Calculated properties

crystal & space group & system & functional & result \\
\hline
B2 HgLa(100) slab & - & terminated by La over Hg and, on the other side, terminated by Hg over La & r2SCAN meta-GGA & averaged surface energy E_surf 0.99 J m⁻²; mean tensile surface stress τ (in-plane average) 0.5 N/m \\
Y3MgAgAu2Ga2 & Amm2 & (011) surface, ending in Mg over Au and, on the other side, ending in Ga over YAg & r2SCAN meta-GGA & averaged surface energy E_surf 1.28 J m⁻²; mean tensile surface stress τ (in-plane average) 1.4 N/m \\
SbTe₅Y₅(001) slab & C2/m, No. 12 & terminated by Te over YTe and, on the other side, terminated by YTe over YTe and YSb & r2SCAN+rVV10 & averaged surface energy E_surf 0.78 J m⁻²; mean tensile surface stress τ (in-plane average) 0.5 N/m \\
Nb₂GaC (niobium gallium carbide) & R3m, No. 160 & (101̄1) facet, terminated by Nb over C and, on the other side, terminated by Nb over Ga & r2SCAN meta-GGA & averaged surface energy E_surf 2.66 J m⁻²; mean tensile surface stress τ (in-plane average) 1.2 N/m \\
Au₂V₃(101) slab & I4/mmm, No. 139 & terminated by half a plane of Au over V & r2SCAN meta-GGA & averaged surface energy E_surf 1.87 J m⁻²; mean tensile surface stress τ (in-plane average) 1.5 N/m \\
CoIn₃Y₈(101̄1) slab & P6₃mc, No. 186 & terminated by Y over 2 Y and, on the other side, terminated by 2 In over 2 Y & r2SCAN meta-GGA & averaged surface energy E_surf 1.17 J m⁻²; mean tensile surface stress τ (in-plane average) 1.1 N/m \\
Ge₃Pr₂Zn₆(112̄1) slab & P6̄2m, No. 189 & terminated by 4 Zn over Zn and, on the other side, terminated by Zn over Ge & r2SCAN meta-GGA & averaged surface energy E_surf 0.99 J m⁻²; mean tensile surface stress τ (in-plane average) 0.9 N/m \\
CoGa₂MnRh₂Ti₂(101) slab & P4̄m2, No. 115 & terminated by 2 Ti over 2 Rh and, on the other side, terminated by MnCo over 2 Ga & r2SCAN meta-GGA & averaged surface energy E_surf 2.12 J m⁻²; mean tensile surface stress τ (in-plane average) 1.5 N/m \\
AuBa₂CuSb₂(101̄0) slab & P6̄m2, No. 187 & terminated by Cu (out of CuSb) over Sb (out of AuSb) and 2 Ba and, on the other side, terminated by Au (out of AuSb) over Sb (out of CuSb) and 2 Ba & r2SCAN+rVV10 & averaged surface energy E_surf 0.79 J m⁻²; mean tensile surface stress τ (in-plane average) -0.3 N/m \\
AsBiN(001) slab & Cm, No. 8 & terminated by N over N, Bi and As and, on the other side, terminated by Bi over As & r2SCAN+rVV10 & averaged surface energy E_surf 0.068 J m⁻²; cleavage energy per unit area 8.5 meV/Å²; mean tensile surface stress τ (in-plane average) 0.0 N/m \\
CdMgP₄Sn₂(001) slab & I4̄, No. 82 & terminated by half a plane of P over CdSn and, on the other side, terminated by half a plane of P over MgSn & r2SCAN+rVV10 & averaged surface energy E_surf 0.92 J m⁻²; energy of filled surface states above the top of the valence band 0.47 eV; lowest empty surface level below the bottom of the conduction band 0.29 eV; mean tensile surface stress τ (in-plane average) 1.1 N/m \\
Ag₅Cu(100) slab & P4/mmm, No. 123 & terminated by CuAg₂ over 3 Ag and, on the other side, terminated by 3 Ag over CuAg₂ & r2SCAN meta-GGA & averaged surface energy E_surf 1.13 J m⁻²; mean tensile surface stress τ (in-plane average) 0.9 N/m \\